First-principles data

Task: estimate the HSE06 hybrid DFT result for Fe substituting for Si (Fe(Si)) in 4H-SiC (at the h site of Si, total magnetic moment 3 μ_B for q = +1 and 4 μ_B for q = 0) (remark: the spin is unsure; such values missed their lab check).
Answer: emission width at 0 K (electron capture at charge +1) 0.37 eV

Task: estimate the HISS result for a missing P atom (v(P)) in zinc-blende GaP (F-43m) (total magnetic moment 1 μB for q = +2 and 0 μB for q = +1) (remark: one charge is never the lowest (negative U); such values missed their lab check).
Answer: emission width at 0 K (electron capture at charge +2) 0.16 eV

Task: estimate the HISS result for the F–Ti complex (F(O)–Ti(Hf)) in m-HfO2 (O sublattice position coordinated by 3 Hf atoms, mean separation 2.08 Å, total spin magnetization 0 μB (charge state +1), 1 μB (charge state 0), metastable state of the 0 defect) (remark: such values missed their lab check).
Answer: emission width at 0 K (electron capture at charge +1) 0.63 eV

Task: estimate the HSE06 hybrid DFT result for the Si–vacancy complex (Si(Al)–v(N)) in wurtzite AlN (total magnetic moment 1 μB for q = +1 and 0 μB for q = 0) (remark: such values missed their lab check).
Answer: emission width at 0 K (electron capture at charge +1) 0.49 eV and emission width at 0 K (hole capture at charge 0) 0.53 eV